{"formula": "Ga2Te2ClI", "case": "atomically thin sheet", "xc": "PW91", "remark": "doubtful", "E_vac − E_VBM [eV]": 5.76}
{"formula": "ZnMgAsCl", "case": "atomically thin sheet, in-plane ε_xx = ε_yy = -0.5%", "xc": "PBE", "remark": "doubtful", "E_vac − E_VBM [eV]": 4.65}
{"formula": "HgGeBr5Cl", "case": "atomically thin sheet", "xc": "LAK", "remark": "doubtful", "E_vac − E_VBM [eV]": 7.24}
{"formula": "CdGeCl6", "case": "sheet", "xc": "LDA", "E_vac − E_VBM [eV]": 7.92}
{"formula": "La2OSe2", "case": "sheet", "xc": "optB88-vdW", "E_vac − E_VBM [eV]": 4.97}
{"formula": "cadmium chloride", "case": "atomically thin sheet, in-plane ε_xx = ε_yy = -1%", "xc": "vdW-DF2", "E_vac − E_VBM [eV]": 8.43}
{"formula": "MoV2O8", "case": "atomically thin sheet, uniaxially strained by -0.5% along a shortest lattice vector", "xc": "r2SCAN", "remark": "doubtful", "E_vac − E_VBM [eV]": 8.75}
{"formula": "SnSb2Te4", "case": "atomically thin sheet", "xc": "PBE0@PBE", "E_vac − E_VBM [eV]": 5.08}
{"formula": "GeSb2SeTe3", "case": "sheet, +2% uniaxial strain along a shortest lattice vector", "xc": "PBE", "remark": "doubtful", "E_vac − E_VBM [eV]": 5.79}
{"formula": "AlIn4GaTe3Se3", "case": "sheet, +0.75% biaxial strain in its plane", "xc": "rSCAN", "remark": "doubtful", "E_vac − E_VBM [eV]": 5.72}
{"formula": "gallium telluride", "case": "atomically thin sheet", "xc": "PBE0@PBE", "E_vac − E_VBM [eV]": 6.01}
{"formula": "MoWSe4", "case": "atomically thin sheet, in-plane ε_xx = ε_yy = +4%", "xc": "LDA", "E_vac − E_VBM [eV]": 5.60}
{"formula": "WSTe", "case": "atomically thin sheet", "xc": "r2SCAN", "remark": "doubtful", "E_vac − E_VBM [eV]": 4.41}
{"formula": "W3Se5S", "case": "atomically thin sheet, in-plane ε_xx = ε_yy = +2%", "xc": "HSE06@PBE", "remark": "doubtful", "E_vac − E_VBM [eV]": 5.31}
{"formula": "In2SeS", "case": "atomically thin sheet, uniaxially strained in-plane by +4%, normal to a shortest lattice vector", "xc": "LDA", "E_vac − E_VBM [eV]": 6.25}
{"formula": "Ga3Se2S", "case": "atomically thin sheet, in-plane ε_xx = ε_yy = +3%", "xc": "HSE06@PBE", "E_vac − E_VBM [eV]": 6.31}
{"formula": "In3Se2S", "case": "atomically thin sheet", "xc": "LDA", "remark": "doubtful", "E_vac − E_VBM [eV]": 6.19}
{"formula": "PbSb2Te4", "case": "atomically thin sheet", "xc": "PBEsol", "E_vac − E_VBM [eV]": 5.06}
{"formula": "Ge2SSe", "case": "atomically thin sheet, ε_xx = +4%, other strain components zero, x ∥ shortest lattice vector", "xc": "LDA", "E_vac − E_VBM [eV]": 4.92}
{"formula": "gallium(II) sulfide", "case": "atomically thin sheet, uniaxially strained by -0.8% along a shortest lattice vector", "xc": "PBEsol", "E_vac − E_VBM [eV]": 6.25}
{"formula": "SnGeS2Se2", "case": "atomically thin sheet, uniaxially strained by +1% along a shortest lattice vector", "xc": "MS2", "E_vac − E_VBM [eV]": 6.17}
{"formula": "HfTiSe4", "case": "sheet", "xc": "r2SCAN", "E_vac − E_VBM [eV]": 5.38}
{"formula": "arsenic trisulfide", "case": "atomically thin sheet, at the lattice parameters of As2Se3", "xc": "HSE06@PBE", "E_vac − E_VBM [eV]": 5.95}
{"formula": "lead bromide", "case": "atomically thin sheet", "xc": "optB88-vdW", "E_vac − E_VBM [eV]": 7.49}
{"formula": "ZnCaCl4", "case": "atomically thin sheet", "xc": "revPBE+D3", "E_vac − E_VBM [eV]": 7.87}
{"formula": "BiAgPCl", "case": "atomically thin sheet, in-plane ε_xx = ε_yy = +2%", "xc": "rSCAN", "remark": "doubtful", "E_vac − E_VBM [eV]": 4.27}
{"formula": "Mo2SeTe3", "case": "atomically thin sheet, uniaxially strained by +0.5% along a shortest lattice vector", "xc": "PBEsol", "remark": "doubtful", "E_vac − E_VBM [eV]": 5.14}
{"formula": "Si3C5", "case": "sheet, -0.8% biaxial strain in its plane", "xc": "LDA", "remark": "doubtful", "E_vac − E_VBM [eV]": 5.09}
{"formula": "Al2SeS", "case": "atomically thin sheet", "xc": "LDA", "E_vac − E_VBM [eV]": 6.20}
{"formula": "molybdenum diselenide", "case": "atomically thin sheet", "xc": "PBEsol", "E_vac − E_VBM [eV]": 5.34}
{"formula": "WSSe", "case": "atomically thin sheet", "xc": "r2SCAN", "remark": "doubtful", "E_vac − E_VBM [eV]": 5.98}
{"formula": "calcium iodide", "case": "atomically thin sheet", "xc": "PBE", "E_vac − E_VBM [eV]": 6.57}